First-principles data

Sc₂Fe₃Rh [No. 194] / r2SCAN / main component V_zz of the EFG tensor at Sc -0.23 ×10²¹ V/m² / asymmetry parameter of the electric field gradient at Sc 0.00 / abs(C_Q) for Sc 1.22 MHz / highest nuclear quadrupole resonance frequency of scandium 0.262 MHz / main component V_zz of the EFG tensor at Fe -5.44 ×10²¹ V/m² / asymmetry parameter of the electric field gradient at Fe 0.30